DFT (PBEsol) gives TiWCr2 [Fm-3m, No. 225] an elastic constant C44 of 52.78 GPa, a Poisson's ratio (Hill average) of 0.363, a longitudinal speed of sound in a polycrystal of 5.670 km/s, a transverse speed of sound in a polycrystal of 2.628 km/s and an elastic Debye temperature of 372.0 K.